At the transition-state theory on RPBE//r²SCAN+rVV10 level, the etch step (*CH2)SiF3 + HF(g) → *CH3 + SiF4(g) (HF breaking the last Si-C back bond) on low-cristobalite SiO$_{2}$(101) carrying 4.9 single silanol (≡Si–OH) sites per nm² (1.63 nm² cell) (remark: r2SCAN+rVV10 missed its lab check on barriers) shows a log10 of the rate of crossing the barrier in s⁻¹ (from the gas at 1 Torr, per free site, 25 °C) of -25.3, a log10 of the rate of crossing the barrier in s⁻¹ (from the gas at 1 Torr, per free site, 250 °C) of -13.5, a log10 of the rate of crossing the barrier in s⁻¹ (from the gas at 1 Torr, per free site, 600 °C) of -7.2, a log10 of the rate constant of crossing the barrier in s⁻¹ (from the adsorbed state, 25 °C) of -21.0, a log10 of the rate constant of crossing the barrier in s⁻¹ (from the adsorbed state, 250 °C) of -6.9 and a log10 of the rate constant of crossing the barrier in s⁻¹ (from the adsorbed state, 600 °C) of 0.6.
According to DD-RSH-CAM, substitutional Pb on the Cd site in wurtzite cadmium monosulfide (P6$_{3}$mc) (remark: spin-orbit coupling matters here, and is left out) has a transition level above valence band (+2/+1) of 0.93 eV, a transition level below conduction band (+2/+1) of 1.88 eV, a transition level above valence band (+1/0) of 1.28 eV and a transition level below conduction band (+1/0) of 1.53 eV.